Simulation summary

We ran r2SCAN+rVV10 on beryllium-substituted bulk GaN in the graphite-like hexagonal phase (sheets held planar, 12.5% of cations substituted, compensated by removing 4.17% of the nitrogen) (fully relaxed, single Ga42Be6N46 SQS) (remark: not checked against measurements) and found that its lattice parameter a is 3.276 angstrom and its cell length c is 4.675 angstrom.